MnHfAs₂O₈ (space group I4̄m2, tetragonal), F_O (2-fold site), 1 of 24 replaced by r²SCAN (remark: not the ground state) → net spin magnetic moment per cell 16 μ_B, max. atomic spin moment ms 4.445 μ_B
(110)-oriented Hf₂FePtSb₂ surface (space group I4̄2d, tetragonal), t_film = 6.6 Å by GGA-PBEsol → E_surf 1.82 J/m²